| formula | symmetry | system | functional | remark | reflectance R at λ = 589 nm [%] | refractive index at 589 nm | imaginary part of the refractive index at 589 nm | refractive index at 193 nm | imaginary part of the refractive index at 193 nm | observed |
|---|---|---|---|---|---|---|---|---|---|---|
| inverse Heusler CoMn$_2$Ge | F$\bar{4}$3m | - | PBEsol | doubtful | 66.32 | 4.824 | 4.835 | 1.721 | 1.936 | - |
| CdO | Pm$\bar{3}$n | neutral cadmium vacancy defect (VCd), 24-atom cell | r²SCAN | - | 7.458 | 1.609 | 0.385 | 1.684 | 0.456 | - |
| VZrB$_4$ | P6/mmm | zirconium-site yttrium (Y$_{\mathrm{Zr}}$), 1 in 4 | PBEsol | - | 50.83 | 2.906 | 2.895 | 2.305 | 1.758 | - |
| B1 ZnSe | - | - | optB88-vdW | - | 34.91 | 3.845 | 0.397 | 1.017 | 2.131 | ZnSe (cubic, F-43m): refractive index 2.6 (single crystal, at 633 nm) |
| SrRu2O6 | P-31m | Al substituting for O, 5.56% Al | r²SCAN | - | 5.698 | 1.501 | 0.335 | 2.216 | 1.185 | - |
| AgIn2SbSe2 | I-4m2 | - | r²SCAN | - | 27.54 | 3.075 | 0.606 | 1.359 | 1.801 | - |
| C15 Mo$_2$Zr | - | neutral zirconium-on-molybdenum antisite defect (ZrMo), 24-atom cell | LDA | - | 66.36 | 3.976 | 4.746 | 0.990 | 2.806 | - |
| Rh4CuAg4 | Imm2 | - | r²SCAN | - | 67.94 | 2.752 | 4.501 | 0.874 | 1.606 | - |